First-principles data

1. Ag6GaSb (Pmm2, #25): PET-OMAD-S (machine-learned potential) bulk modulus K 93 GPa
2. AlBNSb (P3m1, #156), lattice parameters set to AlBNAs values: r²SCAN+rVV10 mean density of states in a window of roughly ±0.2 eV centred on EF 0.278 states/eV per atom
3. SrCaMg4Sb4 (P2/m, #10): PBEsol mean atomic volume 29 Å^3/atom
4. CsAu3SbCl (P3m1, #156): PBE (remark: doubtful) mean electronic dielectric constant ε∞ 9.666